{"formula": "spinel Si3N4", "xc": "LDA", "remark": "doubtful: it includes the strain energy of another functional's geometry", "total energy with respect to the I-43d structure [meV/atom]": -9.83}
{"formula": "beta-Ga", "xc": "WC", "remark": "doubtful: it includes the strain energy of another functional's geometry", "total energy with respect to the I-43d structure [meV/atom]": -2.43}